First-principles data

Q: What does r2SCAN meta-GGA give for an Si₂=Se• centre in place of the Si₂=N• dangling bond near the interface of Si3N4 on the polar faces of Al0.25Ga0.75N (1.8 Å into the amorphous Si3N4 from interface 2, the N face, (000-1), of Al0.25Ga0.75N against Si3N4) (remark: one site in one model; one charge is only metastable; the glass itself may hold the carrier; the same calculation in HSE06 missed its lab check)?
A: The +2/+1 CTL relative to the Al0.25Ga0.75N VBM is 0.01 eV.

Q: What does HISS give for Ga substituting for Si near the SiO2/Al0.25Ga0.75N interfaces on both polar faces (2.0 Å into the amorphous SiO2 from interface 2, the N face, (000-1), of Al0.25Ga0.75N against SiO2, at a site bonded to 1 N + 3 O) (remark: one site in one model; the same calculation in HSE06 missed its lab check)?
A: The 0/-1 CTL relative to the Al0.25Ga0.75N VBM is 1.73 eV.

Task: estimate the TASK result for H_i near the Al2O3/Al0.25Ga0.75N(0001) interface (5.0 Å into the Al0.25Ga0.75N from interface 2, the N face, (000-1), of Al0.25Ga0.75N against Al2O3, bonded to 1 N at charge +1, bonded to 2 Al + 1 Ga at charge -1) (remark: one site in one model; one charge is only metastable; the same calculation in HSE06 missed its lab check).
Answer: +1/0 CTL relative to the Al0.25Ga0.75N VBM 4.00 eV